r²SCAN+rVV10 gives (2,4-dimethylpentadienyl)(ethylcyclopentadienyl)ruthenium adsorbed on a full inhibitor layer of aniline (bound by aniline → C6H6N* + ½ H2; 4.5 per nm²), less one molecule per cell, on TiN (100), bare (1.78 nm² cell) (remark: its electronic state is in doubt) a shortest distance from the molecule's Ru to an inhibitor's H of 3.07 Å, a height of the precursor's Ru above the undisturbed layer's top heavy atom of 2.3 Å and a net Bader charge of the adsorbed molecule of 0.00 e.